Simulation summary

formula, space group, system, method, result
ZrB2, -, "(11-20) film, thickness ~8 Å, Hf replacing the outermost Zr atoms", PBEsol, DOS near EF (about ±0.2 eV) 0.449 states/eV per atom
WAlN2, P3m1, -, PBE, DOS near EF (about ±0.2 eV) 0.680 states/eV per atom; Fermi-surface average of vF 2.386 10⁵ m/s